Calculated properties

* SbAs2 (C2/m): r²SCAN+rVV10 ⟨ε2^inter⟩ (800–2500 nm) 38
* PdLiNa2F6 (P2_1/c): r2SCAN ⟨V_Bader⟩(Na) 8.1 Å3, ⟨V_Bader⟩(Li) 3.0 Å3, ⟨V_Bader⟩(Pd) 12.1 Å3, ⟨V_Bader⟩(F) 14.1 Å3
* Ba3Sn2Sb4 (C2/m): r²SCAN+rVV10 ⟨V_Bader⟩(Ba) 30.1 Å3, ⟨V_Bader⟩(Sn) 31.0 Å3, ⟨V_Bader⟩(Sb) 44.4 Å3
* BaGeSiS4 (P2_1/m): r²SCAN+rVV10 ⟨V_Bader⟩(Ba) 26.6 Å3, ⟨V_Bader⟩(Ge) 21.4 Å3, ⟨V_Bader⟩(Si) 5.5 Å3, ⟨V_Bader⟩(S) 31.0 Å3